Computed values

compound  space group  system  theory  remark  result
trigonal Ru<sub>2</sub>RhCo<sub>3</sub> (11-20) surface  No. 156  6.6 Å film  GGA-PBEsol  -  DOS within ~0.2 eV of E<sub>F</sub> 1.339 states/eV per atom; spin polarisation in the vicinity of the Fermi level -31.93 %; maximum local spin moment 1.935 μB
tetragonal Au<sub>2</sub>AgZn (110) surface  No. 123  8.3 Å film  r2SCAN+SOC  doubtful  DOS within ~0.2 eV of E<sub>F</sub> 0.288 states/eV per atom
cubic MgAgBi (110) surface  No. 216  7.0 Å film  GGA-PBEsol  doubtful  DOS within ~0.2 eV of E<sub>F</sub> 0.262 states/eV per atom
tetragonal Ta<sub>2</sub>NbMo<sub>3</sub>  No. 123  -  TASK  -  DOS within ~0.2 eV of E<sub>F</sub> 0.616 states/eV per atom